DFT results

We ran vdW-DF-cx on W$_2$Re$_3$Ta$_2$ in Cm, no. 8 (remark: doubtful: it includes the strain energy of another functional's geometry) and found that its energy of mixing from Ta2W5 and Ta2Re5 in the C2/m structure is -43.12 meV/atom.